Calculated properties

At the r²SCAN+rVV10 level, BaPtGe [#198] shows a surface energy γ of the lowest-energy face in its most stable termination of 0.91 J/m^2.

At the r2SCAN meta-GGA level, TiNbB2 [#38] shows a surface energy γ of the lowest-energy face in its most stable termination of 2.81 J/m^2.

At the r²SCAN+rVV10 level, Mn2FeSn3 [#65] shows a surface energy γ of the lowest-energy face in its most stable termination of 0.67 J/m^2 and an electron work function for the energetically most favorable surface orientation and termination of 4.70 eV.

At the r²SCAN+rVV10 level, Bi4GeSe4 [#164] shows a surface energy γ of the lowest-energy face in its most stable termination of 0.27 J/m^2.

According to r²SCAN+rVV10, InSb2Te4 [#166] has a surface energy γ of the lowest-energy face in its most stable termination of 0.17 J/m^2 and an electron work function for the energetically most favorable surface orientation and termination of 4.66 eV.

According to r2SCAN meta-GGA, Pt3Te2 [R32] has a surface energy γ of the lowest-energy face in its most stable termination of 0.44 J/m^2 and an electron work function for the energetically most favorable surface orientation and termination of 4.63 eV.

According to DFT (PBEsol), YMoC2 [#62] has a surface energy γ of the lowest-energy face in its most stable termination of 1.24 J/m^2 and an electron work function for the energetically most favorable surface orientation and termination of 3.10 eV.

According to r2SCAN meta-GGA, MnFe2Ge3 [#65] has a surface energy γ of the lowest-energy face in its most stable termination of 0.94 J/m^2 and an electron work function for the energetically most favorable surface orientation and termination of 4.98 eV.

At the r²SCAN+rVV10 level, Th2OsSi2 [C2/m] shows a surface energy γ of the lowest-energy face in its most stable termination of 1.26 J/m^2 and an electron work function for the energetically most favorable surface orientation and termination of 2.62 eV.

At the r2SCAN meta-GGA level, LiCu2Zn2 [Cmcm] shows a surface energy γ of the lowest-energy face in its most stable termination of 0.96 J/m^2.

At the r2SCAN meta-GGA level, L12 Zr3Al shows a surface energy γ of the lowest-energy face in its most stable termination of 1.77 J/m^2.

According to r2SCAN meta-GGA, Ta5W4 [#139] has a surface energy γ of the lowest-energy face in its most stable termination of 2.62 J/m^2 and an electron work function for the energetically most favorable surface orientation and termination of 4.97 eV.

According to r2SCAN meta-GGA, Mn3Pd5 [#65] has a surface energy γ of the lowest-energy face in its most stable termination of 1.56 J/m^2 and an electron work function for the energetically most favorable surface orientation and termination of 4.57 eV.

According to r²SCAN+rVV10, Sc2AlSi2 [P4/mbm] has a surface energy γ of the lowest-energy face in its most stable termination of 1.39 J/m^2 and an electron work function for the energetically most favorable surface orientation and termination of 4.58 eV.

According to r2SCAN meta-GGA, Hf2Sn [#62] has a surface energy γ of the lowest-energy face in its most stable termination of 1.52 J/m^2 and an electron work function for the energetically most favorable surface orientation and termination of 4.24 eV.

At the r²SCAN+rVV10 level, NaEu2Zn [#123] shows a surface energy γ of the lowest-energy face in its most stable termination of 0.24 J/m^2.

According to r2SCAN meta-GGA, ZrNbC2 [#166] has a surface energy γ of the lowest-energy face in its most stable termination of 1.61 J/m^2 and an electron work function for the energetically most favorable surface orientation and termination of 3.46 eV.

According to r²SCAN+rVV10, Ca2CuGe2 [#12] has a surface energy γ of the lowest-energy face in its most stable termination of 0.82 J/m^2 and an electron work function for the energetically most favorable surface orientation and termination of 2.82 eV.

According to r2SCAN meta-GGA, BaTaO3 [#221] has a surface energy γ of the lowest-energy face in its most stable termination of 0.50 J/m^2 and an electron work function for the energetically most favorable surface orientation and termination of 1.51 eV.

According to DFT-LDA, ZrTaC2 [#166] has a surface energy γ of the lowest-energy face in its most stable termination of 1.95 J/m^2 and an electron work function for the energetically most favorable surface orientation and termination of 3.76 eV.

At the r²SCAN+rVV10 level, Si2Te [#63] shows a surface energy γ of the lowest-energy face in its most stable termination of 0.16 J/m^2 and an electron work function for the energetically most favorable surface orientation and termination of 4.16 eV.

According to r²SCAN+rVV10, Li3Sc5S8 [#166] has a surface energy γ of the lowest-energy face in its most stable termination of 0.65 J/m^2 and an electron work function for the energetically most favorable surface orientation and termination of 3.43 eV.

At the r2SCAN meta-GGA level, Gd2AlGe6 [C2/m] shows a surface energy γ of the lowest-energy face in its most stable termination of 0.85 J/m^2 and an electron work function for the energetically most favorable surface orientation and termination of 4.91 eV.

At the r2SCAN meta-GGA level, ε-Ti2N shows a surface energy γ of the lowest-energy face in its most stable termination of 2.44 J/m^2.